DFT results

When substitutional molybdenum on the tungsten sublattice of an unsupported 2H-WSe2 monolayer at 4% tensile biaxial strain is calculated with r2SCAN+rVV10, the most stable charge with Fermi level in mid gap is 0.00 e. When C_N(inner) in freestanding 1L WSi2N4 is calculated with dielectric-dependent range-separated hybrid r2SCAN, the most stable charge with Fermi level in mid gap is -1 e, the highest stable charge is 0.00 e and the lowest stable charge is -1 e. We ran r2SCAN+rVV10 on isolated Fe adatom on an unsupported hBN monolayer and found that its most stable charge with Fermi level in mid gap is 0.00 e. We ran r2SCAN+rVV10 on Co_Pd in free-standing monolayer penta-PdS2 and found that its most stable charge with Fermi level in mid gap is 0.00 e. When free-standing 1T-HfSe2 monolayer with Fe at the Hf site is calculated with dielectric-dependent range-separated hybrid r2SCAN, the most stable charge with Fermi level in mid gap is -1 e, the highest stable charge is 0.00 e and the lowest stable charge is -2 e. When S-site Sc in free-standing 2H-WS2 single layer is calculated with r2SCAN+rVV10, the most stable charge with Fermi level in mid gap is 0.00 e. We ran rev-vdW-DF2 on Pt_Se point defect in suspended monolayer InSe and found that its most stable charge with Fermi level in mid gap is 0.00 e. We ran dielectric-dependent range-separated hybrid r2SCAN on Te on Se's site in free-standing monolayer WSSe (Janus 2H) and found that its most stable charge with Fermi level in mid gap is 0.00 e and its only stable charge is 0.00 e. When an adatom of H on free-standing monolayer ZrNCl (β) is calculated with dielectric-dependent range-separated hybrid r2SCAN, the most stable charge with Fermi level in mid gap is 1 e, the highest stable charge is 1 e and the lowest stable charge is -1 e. When a P-for-O substitution in tetragonal PTO (on the 2c site with 2 Ti neighbours at a mean 1.97 Å, with the pure elements as reservoirs) is calculated with HSE06 (remark: an unsure finite-size correction; not checked against measurements), the most stable charge with Fermi level in mid gap is 7 e. When the Ni adatom on freestanding monolayer buckled arsenene is calculated with HSE06, the most stable charge with Fermi level in mid gap is 0.00 e, the highest stable charge is 1 e and the lowest stable charge is -1 e. When Mo-site Co paired with a neighbouring Se vacancy in free-standing ML 2H-MoSe2 is calculated with HSE06 (remark: a charge is only barely stable), the most stable charge with Fermi level in mid gap is 0.00 e, the highest stable charge is 1 e and the lowest stable charge is -2 e.